Calculated properties

| Crystal | Symmetry | System | Theory | Result | experimental value |
|---|---|---|---|---|---|
| antimony selenobromide | P3m1 | P3m1 ordering, 25% unlike pairs | r2SCAN+D3(BJ) | volumetric mass density 5.381 g cm⁻³; mean NN distance 2.875 Å; cell parameter a 3.911 Å; lattice constant c 26.15 Å | SbSeBr (Pnma): density 5.57 g/cm³ (298 K, X-ray) |
| TaRuCoGa | P4/nmm | - | DFT-PBEsol | volumetric mass density 12.64 g cm⁻³; mean NN distance 2.575 Å | - |
| Au4MnGa | Cmmm | - | DFT-r2SCAN | volumetric mass density 15.08 g cm⁻³; mean NN distance 2.754 Å; cell parameter a 4.742 Å; b lattice parameter 8.987 Å; lattice constant c 4.716 Å; mean bond length between the Mn site and its 12 nearest neighbours 2.908 Å | - |
| Ta2Ir2Al | P4/mbm | - | DFT-r2SCAN | volumetric mass density 15.23 g cm⁻³; mean NN distance 2.695 Å; cell parameter a 7.572 Å; lattice constant c 2.940 Å; mean bond length between the Ir site and its 9 nearest neighbours 2.747 Å | - |
| Ag2TeI6 | R-3 | - | HSE06+D3 | volumetric mass density 5.553 g cm⁻³; mean NN distance 2.947 Å; cell parameter a 7.445 Å; lattice constant c 20.65 Å; mean bond length between the Ag site and its 6 nearest neighbours 3.071 Å | - |
| ordered Hf0.5Zr0.5In3 | I4mm | - | DFT-r2SCAN | volumetric mass density 8.981 g cm⁻³; mean NN distance 3.051 Å | - |
| Ta6AlGaP | P-6 | - | DFT-r2SCAN | volumetric mass density 13.48 g cm⁻³; mean NN distance 2.612 Å; cell parameter a 7.216 Å; lattice constant c 3.314 Å; first-shell ⟨d⟩ at the Ta site 2.896 Å | - |
| TiZrSnS6 | R3 | - | r2SCAN+rVV10 | volumetric mass density 3.790 g cm⁻³; mean NN distance 2.476 Å; cell parameter a 6.230 Å; lattice constant c 17.60 Å; mean bond length between the Zr site and its 6 nearest neighbours 2.570 Å | - |